{"formula": "tetragonal LaCuAlSi2", "sg": "I4mm", "case": "at the lattice parameters of LaPtAlSi2", "xc": "DFT (r2SCAN)", "average nearest-neighbor distance [Å]": 2.629, "average distance from the Cu site to its 5 nearest neighbors [Å]": 2.461}
{"formula": "trigonal Rh3Ag2Sb", "sg": "P-3m1", "case": "biaxially strained by +2.4% in the (0001) plane, cell otherwise fixed", "xc": "DFT (r2SCAN)", "average nearest-neighbor distance [Å]": 2.733, "shortest bond length from Ag to its first coordination sphere [Å]": 2.730, "longest Ag bond length in the first coordination shell [Å]": 3.312}
{"formula": "In4AlAs4Sb", "sg": "R3m", "case": "+1.5% shear strain between [1-100] and [11-20]", "xc": "DFT (r2SCAN)", "average nearest-neighbor distance [Å]": 2.607, "shortest bond length from In to its first coordination sphere [Å]": 2.642, "longest In bond length in the first coordination shell [Å]": 2.834}
{"formula": "wurtzite GaP", "case": "biaxially strained by -2.25% in the (11-20) plane, cell otherwise fixed", "xc": "DFT (r2SCAN)", "average nearest-neighbor distance [Å]": 2.317, "shortest bond length from P to its first coordination sphere [Å]": 2.317, "longest P bond length in the first coordination shell [Å]": 2.329}
{"formula": "monoclinic InGa2As3", "sg": "C2/m", "case": "at the lattice parameters of InGa2P3", "xc": "DFT (r2SCAN)", "average nearest-neighbor distance [Å]": 2.393, "average distance from the As site to its 4 nearest neighbors [Å]": 2.420}
{"formula": "orthorhombic LaScNiCu", "sg": "Amm2", "case": "at the lattice parameters of LaYNiCu", "xc": "DFT (r2SCAN)", "average nearest-neighbor distance [Å]": 2.681, "average distance from the Sc site to its 7 nearest neighbors [Å]": 2.940}
{"formula": "trigonal Cd2Zn3", "sg": "P-3m1", "case": "at the lattice parameters of Au2Zn3", "xc": "DFT (r2SCAN)", "average nearest-neighbor distance [Å]": 2.561, "average distance from the Cd site to its 11 nearest neighbors [Å]": 2.767}
{"formula": "tetragonal Zr5TiSn2", "sg": "I4/mmm", "case": "applied [001]–[110] shear of +1.5%", "xc": "DFT (r2SCAN)", "average nearest-neighbor distance [Å]": 3.108, "shortest bond length from Zr to its first coordination sphere [Å]": 3.108, "longest Zr bond length in the first coordination shell [Å]": 3.155}